{"formula": "In2PAs", "sg": "P-4m2", "case": "(001) in-plane biaxial strain of +3%", "xc": "revPBE", "softest optical mode frequency at q = 0 (negative if unstable) [cm^-1]": 61.03}
{"formula": "Bi2TiAlO6", "sg": "P4/mmm", "xc": "DFT-PBE", "softest optical mode frequency at q = 0 (negative if unstable) [cm^-1]": -123.2}